Calculated properties

Q: What does transition-state theory on rev-vdW-DF2//r2SCAN+rVV10 (no better than guessing on published processes) give for the initial uptake of bis(cyclopentadienyl)ruthenium with no inhibitor on (100)-oriented Cu₂O carrying 5.6 OH/nm² in bridge sites (simulating copper's native oxide) relative to an amorphous SiO₂ substrate carrying 4.1 OH/nm² (precursor partial pressure 10 Pa) (remark: this method missed its lab check on sticking probabilities; first steps on ideal surfaces, not a film's selectivity; one patch of a glass that a learned potential made; the slab has a lower form; this approach missed its lab check on selectivity; uptake on oxidised Cu is rough)?
A: The log₁₀ of the uptake-rate ratio of oxidized Cu to SiO₂ at 150 °C is 5.3, the log₁₀ of the uptake-rate ratio of oxidized Cu to SiO₂ at 250 °C is 3.5 and the log₁₀ of the uptake-rate ratio of oxidized Cu to SiO₂ at 350 °C is 2.3.